Within WC, VZr [Pm-3m, cubic] (remark: doubtful: it includes the strain energy of another functional's geometry) is found to have an alloy formation energy referenced to the Im-3m phases of vanadium and zirconium of 162.0 meV per atom.